Simulation summary

formula, symmetry, theory, net moment [μB per atom]
BiCo2TaScSb, "I-4, #82", DFT-r2SCAN, 0.00